Simulation summary

Formula	Case	Method	Remark	Result
amorphous O60Al40	interstitial Co atom (Co_i), average over sites	hybrid DFT (HSE06)	this method missed its lab check; a learned potential made the glass	vertical CTL (+3 → +2) vs. VBM 1.33 eV; vertical trap depth below the conduction band edge for q = +3 → +2 4.14 eV; vertical CTL (+2 → +1) vs. VBM 4.34 eV; vertical trap depth below the conduction band edge for q = +2 → +1 1.12 eV; vertical CTL (+1 → +2) vs. VBM 1.40 eV; vertical trap depth below the conduction band edge for q = +1 → +2 4.06 eV
amorphous Al2O3–B2O3–SiO2 (30.4 mol% Al2O3, 29.6 mol% B2O3, 40 mol% SiO2)	-	r²SCAN+rVV10	a learned potential made the glass	mean Born charge of Al 2.75 e; mean Born charge of B 2.19 e; mean Born charge of O -1.63 e; mean Born charge of Si 3.14 e
amorphous B2O3–CaO–SiO2 (52.7 mol% B2O3, 32.1 mol% CaO, 15.3 mol% SiO2)	-	r²SCAN+rVV10	a learned potential made the glass	mean Born charge of B 2.21 e; mean Born charge of Ca 2.36 e; mean Born charge of O -1.62 e; mean Born charge of Si 3.23 e
amorphous C56Si44 at 2.352 g/cm³	-	r²SCAN+rVV10	a learned potential made the glass; this method failed its lab check; its conductivities tend to be low	κAF(300 K) 1.08 W/(m K); thermal diffusivity (300 K) 0.592 mm²/s
amorphous Sb18Se82 (at.%)	-	r²SCAN+rVV10	a learned potential made the glass	harmonic heat capacity at 500 K 0.284 kJ/(kg K); harmonic heat capacity at 600 K 0.285 kJ/(kg K)
amorphous In2O3-ZnO (molar ratio 52.7:47.3)	-	r²SCAN+rVV10	a learned potential made the glass; this method failed its lab check; its conductivities tend to be low	Allen–Feldman κ at 600 K 0.923 W/(m K)
amorphous Si0.53Y0.24Zr0.23O1.14N0.49	-	r²SCAN+rVV10	a learned potential made the glass	harmonic heat capacity at 500 K 0.665 kJ/(kg K); harmonic heat capacity at 600 K 0.699 kJ/(kg K)
amorphous SiO2–K2O–P2O5 (71 mol% SiO2, 19.4 mol% K2O, 9.7 mol% P2O5)	-	r²SCAN+rVV10	a learned potential made the glass	high-frequency dielectric constant ε∞ 2.21; static relative permittivity 5.75